DD-r2SCAN run on cubic BN, carbon-on-nitrogen substitution (CN), total magnetic moment 1 μB for q = 0 and 0 μB for q = -1 finished: (0/−1) acceptor level above the valence band = 1.39 eV, (0/−1) acceptor level below the conduction band = 5.29 eV
RPBE run on Ag at the Mo/TaN coincidence phase boundary, (110) plane of Mo against the N-terminated (0001) plane of WC-type TaN, areal solute density 1/1.05 nm⁻², commensurate 15:14 surface cells, θ = 0.4°, ε(TaN) = 1.4%, -0.7% (remark: the same calculation in r2SCAN missed its lab check; an idealized interface, with no sites tried inside the TaN; the fracture surfaces are metastable) finished: solute-induced change in the work of separation per solute atom in the Rice-Wang model, solute on the Mo side after fracture (negative = embrittling) = -1.90 eV